Computed values

According to r2SCAN+rVV10, Y3Bi2Se (space group P-3m1) has a net spin moment of 0.00 μ_B/atom.

At the HSE06 level, TbCuAsO (space group P4/nmm, tetragonal) shows a mass density of 7.88 g/cc and an energy above the convex hull of competing phases of 59 meV atom⁻¹.

At the r2SCAN level, the (10$\bar{1}$0) face of NbMn$_2$ intermetallic (space group P6$_3$/mmc, hexagonal) (remark: on (10−10), next to Mn and Nb) shows an energy of dissociatively adsorbed H$_2$O with adjacent fragments, using the r²SCAN functional of -2.32 eV.

At the the study of a defect (r2SCAN+rVV10, against HSE06's band edges) level, substitutional Na on the Cd site (Na$_\text{Cd}$) in silver cadmium aluminum telluride AgCd$_2$AlTe$_4$ (space group I$\bar{4}$2m, tetragonal) shows a dopant formation energy at mid-gap of 0.42 eV.

According to r2SCAN, β-niobium(V) oxynitride has a net spin moment of 0.00 μ_B/atom.

At the r2SCAN+rVV10 level, Li2Cd3Cl8 (space group C2/m) shows a net spin moment of 0.00 μ_B/atom.

At the PBEsol level, a neutral vacant Cu site (Va$_\text{Cu}$) in CuBS$_2$ (space group I$\bar{4}$2d, tetragonal) (Cu-rich growth conditions) shows an E$_f$ of 0.41 eV.

At the r2SCAN level, the gadolinium iron oxide Gd$_3$FeO$_6$ (space group Cmc2$_1$, orthorhombic) (remark: the magnetic order is undecided) shows a net spin moment of 0.90 μ_B/atom.

According to r2SCAN+rVV10, Mg$_2$Cd$_2$Te$_3$S (space group C2, monoclinic) has an atomic volume of 31.1 Å^3/atom.

According to r2SCAN+U, the strontium nickel chromium oxide Sr$_{15}$Ni$_{16}$CrO$_{48}$ (space group P1, triclinic) (remark: the magnetic order is undecided) has a net spin moment of 0.05 μ_B/atom.

At the HSE06 level, Cu2CdGeTeSe3 (space group Cm) shows a net spin moment of 0.00 μ_B/atom.

Measurements on ThSi2 (I41/amd) find a density of 7.96 g/cm³ (α). At the PBEsol level, α-thorium disilicide shows a mass density of 7.99 g/cc, an energy above the convex hull of competing phases of 9 meV atom⁻¹ and an electronic DOS g(E$_F$) of 0.74 per eV per atom.

At the r2SCAN+U level, a neutral vacant Fe site (Va$_\text{Fe}$) in iron aluminum fluoride FeAlF$_5$ (space group Immm, orthorhombic) (Fe-rich growth conditions) shows an E$_f$ of 3.98 eV.

According to r2SCAN, the As interstitial (As$_\text{i}$) in gadolinium yttrium oxide Gd$_3$Y$_{13}$O$_{24}$ (space group P1, triclinic) has a binding energy E$_b$ of one inserted As atom of -5.11 eV, a volume change on inserting one As atom of 17.8 Å3 and a change in total magnetic moment of the cell on adding one As atom of -1 μB.

At the r2SCAN, of the electrons alone, at long wavelengths level, Ca2Bi2O5 (space group P-1) shows a n of 2.107 and a birefringence δ of 0.125.

According to r2SCAN, K$_3$Au$_5$Pb intermetallic (space group Imma, orthorhombic) has an incompressibility of 45 GPa.

According to r2SCAN, the (100) face of V$_3$Si$_2$O$_8$ (space group P2$_1$/c, monoclinic) has a surface energy per unit area of 0.87 J/m².

At the r2SCAN level, orthorhombic lanthanum orthotantalate shows a shear modulus G of 72 GPa and a Young modulus of 184 GPa.

At the r2SCAN level, Sr2PdGe3 (space group Fmmm) shows a mass density of 5.64 g/cc, an energy above the convex hull of competing phases of -46 meV atom⁻¹, a cohesive energy per atom of 3.97 eV per atom and an electronic DOS g(E$_F$) of 0.36 per eV per atom.

According to r2SCAN, the copper silicide Cu$_9$Si (space group Cmmm, orthorhombic) has an atomic volume of 11.5 Å^3/atom.

At the r2SCAN+rVV10 level, Bi$_{24}$NbSb$_7$S$_{48}$ (space group P1, triclinic) (remark: the magnetic order is undecided) shows a highest magnetic moment on any atom of 1.11 μB, a saturation magnetization of 0.01 T and a ferromagnetic stabilization energy relative to the lowest competing magnetic order of 0.0 meV per magnetic atom.

At the G0W0 with the Bethe-Salpeter equation (from r2SCAN) level, Mg$_2$InSbO$_6$ (space group R3, rhombohedral) shows a lowest direct excitonic transition energy from G₀W₀ and the Bethe–Salpeter equation of 4.55 eV and a calculated exciton binding energy E$_b$ accounted for in the optical band gap of 0.33 eV.

At the RPBE level, the (210) face of palladium tin arsenide Pd$_2$SnAs (space group P2$_1$/c, monoclinic) shows an E$_{ad}$ of H using RPBE of 0.28 eV.

At the r2SCAN+U+rVV10 level, distorted infinite-layer CaFeO$_2$ shows a shear modulus G of 46 GPa and a Young modulus of 120 GPa.

At the r2SCAN level, the (101) face of praseodymium titanium nitride PrTiN$_2$ (space group Pmmn, orthorhombic) (remark: on (101), with the saddle 0.60 eV below the gas) shows a ΔE‡_diss from NH$_3$(g) (r²SCAN) of 0.00 eV.

According to DD-r2SCANH with spin-orbit coupling, ordered Hg$_{0.5}$Cd$_{0.5}$S (space group P$\bar{4}$m2, tetragonal) has a calculated electronic band gap of 1.37 eV.

At the r2SCAN level, the scandium zirconium nitride ScZr$_3$N (space group Pmn2$_1$, orthorhombic) shows a mass density of 5.68 g/cc, an energy above the convex hull of competing phases of 63 meV atom⁻¹, a cohesive energy per atom of 5.99 eV per atom and an electronic DOS g(E$_F$) of 0.65 per eV per atom.

At the r2SCAN level, Sr4Hf3GeO12 (space group P-1) shows a mass density of 7.36 g/cc, an energy above the convex hull of competing phases of 20 meV atom⁻¹ and a cohesive energy per atom of 6.56 eV per atom.

At the r2SCAN level, YNiO3 (space group Pnma) shows an atomic volume of 10.5 Å^3/atom.

Measurements on Ca3Si2O7 (Ima2) find a density of 3.002 g/cm³ (kilchoanite, from X-ray cell). According to r2SCAN, Ca3Si2O7 (space group Ima2) has a mass density of 3.00 g/cc, an energy above the convex hull of competing phases of 1 meV atom⁻¹ and a cohesive energy per atom of 6.26 eV per atom.

At the LDA level, InHf4N3 (space group P63/mmc) shows a net spin moment of 0.00 μ_B/atom.

At the AMSET in r2SCAN with spin-orbit coupling level, ordered Hf$_{0.5}$Ti$_{0.5}$O$_2$ (space group P$\bar{1}$, triclinic) (temperature: 300, carriers: electrons, doping: 19) shows a μ$_e$ (AMSET, 300 K) of 3 cm²/(V s), a Seebeck coefficient calculated with AMSET at 300 K and an electron concentration of 10¹⁹ cm⁻³ of -543 uV/K and an n-type PF_max at 300 K calculated with AMSET of 12.0 μW/(cm K²).